Calculated properties

PBEsol gives a sheet of Sn6MgZnO8 (+1% biaxial strain in its plane) (remark: doubtful) an ionization potential of 4.9 eV.